Calculated properties

Task: estimate the r²SCAN with half a core hole result for a hydroxyl's O at interstitial H (charge +1) in glassy InGaZnO4 (remark: such values missed their lab check; a learned potential made the glass; some sites aren't minima in HSE06; some sites include a lasting rearrangement of the glass).
Answer: O K-edge XANES onset at 0.25 Mb (mean of the 6 sites with 2 In and 1 Ga nearest neighbours, broadened by 1 eV, energy scale aligned to the measured ZnO peak) 533.60 eV, O K-edge XANES onset at 0.25 Mb (mean of the 4 sites with 2 In and 1 Zn nearest neighbours, broadened by 1 eV, energy scale aligned to the measured ZnO peak) 533.52 eV, mean O K-edge absorption onset over the 3 sites bonded to 3 In (cross-section threshold 0.25 Mb, 1 eV broadening, calibrated to the measured ZnO peak) 533.54 eV, O K-edge XANES onset at 0.25 Mb (mean of the 8 sites with 1 In and 1 Ga nearest neighbours, broadened by 1 eV, energy scale aligned to the measured ZnO peak) 533.43 eV, average K-edge X-ray absorption threshold of the 8 oxygen sites bound to 1 In, 1 Ga and 1 Zn, taken where the cross section reaches 0.25 Mb with 1 eV broadening and calibration against the measured peak of ZnO 533.68 eV and O K-edge XANES onset at 0.25 Mb (mean of the 4 sites with 1 In and 1 Zn nearest neighbours, broadened by 1 eV, energy scale aligned to the measured ZnO peak) 532.93 eV